Computed values

formula; space group; system; method; remark; top zone-centre optical mode [cm-1]
full-Heusler FeCo2Ga; -; +1.6% biaxial strain in the (001) plane; PBEsol; without LO-TO splitting; 260
MgCd2Zn3S6; P3m1, No. 156; -; MACE-MPA-0 (machine-learned potential); without LO-TO splitting; 357
LiInTe2; P-3m1; -; r2SCAN; without LO-TO splitting; 235
Rb2SnH6; P-3m1; on the lattice of K2SnH6; r2SCAN; without LO-TO splitting; 1653
MgAg2SnTe4; I-4, No. 82; +1.2% uniaxial strain along [100]; r2SCAN; without LO-TO splitting; 247
Zn2HgTe3; I212121, No. 24; -; r2SCAN; without LO-TO splitting; 184
Zr4CN3; P2/m, No. 10; -; MACE-MPA-0 (machine-learned potential); without LO-TO splitting; 627
Hg3Be3Se4Te2; P3m1, No. 156; -; r2SCAN; "doubtful: differences from other cells or methods may come from unequal k-meshes, smearings or other settings; without LO-TO splitting"; 543
AgCd2AlSe4; I-4, No. 82; at 2 GPa; r2SCAN; without LO-TO splitting; 365
pyrochlore Lu2Ti2O7; -; at 6 GPa; r2SCAN; without LO-TO splitting; 829
CeAg2Ga; Fm-3m, No. 225; -; r2SCAN; without LO-TO splitting; 142
Y2ZnSb; Amm2; -; PET-OMAD-S (machine-learned potential); without LO-TO splitting; 178
CdAlSbSe; R3m, No. 160; -2% biaxial strain in the (0001) plane; r2SCAN; without LO-TO splitting; 348
CdLaYAl; F-43m, No. 216; -; r2SCAN; without LO-TO splitting; 201
RbKZrF6; P312, No. 149; -; LDA; "doubtful: it relaxed to a cell whose proportions differ from the given one's by over 8%; without LO-TO splitting"; 585
BaCaIrAgN; Imma, No. 74; -0.5% biaxial strain in the (001) plane; PET-OMat-S (machine-learned potential); without LO-TO splitting; 845
In6P5As; C222, No. 21; -; PBEsol; without LO-TO splitting; 328
wurtzite BeS; -; -0.75% biaxial strain in the (11-20) plane; r2SCAN; without LO-TO splitting; 615
Sr2AuO2I; R-3m, No. 166; -; r2SCAN+D3(BJ); without LO-TO splitting; 596
NaSnBr3; Cmc21, No. 36; -; r2SCAN+rVV10; without LO-TO splitting; 192
LaTaN2Se; P4mm, No. 99; -; PET-OMat-S (machine-learned potential); without LO-TO splitting; 564
Na2LaTlI6; R3, No. 146; -; r2SCAN+D4; without LO-TO splitting; 149
Y2ZrNiCu2Al3; Amm2, No. 38; -; PBEsol; without LO-TO splitting; 311
Ca2ZnSnN; P4/mmm, No. 123; -; MACE-MPA-0 (machine-learned potential); without LO-TO splitting; 734
Ti4PdHg; P4/mmm, No. 123; -; SevenNet-l3i5 (machine-learned potential); without LO-TO splitting; 282
Ni2Cu2Al; I4/mmm, No. 139; -2% biaxial strain in the (001) plane; PET-OMat-S (machine-learned potential); without LO-TO splitting; 337
AuAsTe4; C2/m, No. 12; at 6 GPa; r2SCAN; without LO-TO splitting; 172
KTe; P63/mmc, No. 194; -; Hartree-Fock; without LO-TO splitting; 193
NiNbVO6; P1, No. 1; -; PBEsol; without LO-TO splitting; 848
In2Al5As5Bi2; R3m; -; r2SCAN; without LO-TO splitting; 374
TiRu2Ge; Fm-3m, No. 225; +5.4% shear strain between [110] and [001]; r2SCAN; without LO-TO splitting; 265
K5H4Cl; Immm, No. 71; -; SevenNet-0 (machine-learned potential); without LO-TO splitting; 611